Calculated properties

1. cubic ZnS, interstitial Ar atom (Ar_i): DD-RSH-CAM d_min(Ar–Zn), q = +2 2.52 angstrom, d_min(Ar–Zn), q = 0 2.49 angstrom